Simulation summary

compound & symmetry & system & theory & result \\
\hline
orthorhombic AlAgTlOF₅ & Imma, no. 74 & - & r2SCAN+rVV10 & ΔE_f -2.44 eV atom⁻¹ \\
monoclinic TiHfZn₂N₄ & Pc, no. 7 & - & DD-RSH-CAM with spin-orbit coupling & calculated bandgap energy 2.95 eV \\
tetragonal AlIn₄Li₂As₃Se₄ & I-4m2, no. 119 & (1 0 1) surface plane & r2SCAN+rVV10 & surface formation energy 0.67 J/m² \\
orthorhombic ordered Hg₀.₅Zn₀.₅Se & Pna2₁, no. 33 & (2 1 0) surface plane & DFT-r2SCAN & surface formation energy 0.24 J/m² \\